First-principles data

magnesia(210) slab (space group Fm-3m), slab thickness 15.9 Å, 1×1 surface unit cell, geometry optimized, interplanar distance at the cut 0.94 Å, mixed Mg/O termination on both faces, uppermost O atom by r²SCAN => out-of-plane displacement Δz from the bulk site (positive outward) 0.02 Å, in-plane displacement from the bulk position 0.16 Å, net Bader charge -1.66 e, d_min(O-Mg) 1.983 Å
P on an Al site at the Σ3 (112)[1-10] symmetric tilt grain boundary of L1_2-ordered Al3Sc, one impurity atom per 1.64 nm² by RPBE (remark: not checked against measurements; the cut leaves faces that lie above the crystal's plain ones) => solute-induced change in the work of separation per solute atom in the Rice-Wang model, lowest-energy site on either fracture surface (negative = embrittling) -0.64 eV
monoclinic HfO2 (space group P21/c), Mn on Hf's site, charge -2, spin 5/2, about C1 symmetry, nucleus: O with 3 Hf at 2.08 to 2.20 Å and 1 Mn at 2.34 Å, 2.34 Å from the atom with the most spin by r²SCAN on HSE06 geometries (remark: in a test radical the isotropic part was over 25% off the all-electron value) => ¹⁷O isotropic hyperfine coupling constant -6.63 MHz, ¹⁷O anisotropic hfi parameter (A∥ − a)/2 -1.22 MHz
reaction Mo(N(CH3)2)3* → Mo(N(CH3)2)2* + N(CH3)2* on Si-terminated tetragonal MoSi2(112) by optB88-vdW//rev-vdW-DF2 (remark: the same calculation in rev-vdW-DF2 missed its lab check; the surface itself rearranges; the barrier may be too low, as DFT didn't follow the whole path) => activation energy (Ea) relative to the adsorbed reactant state 0.62 eV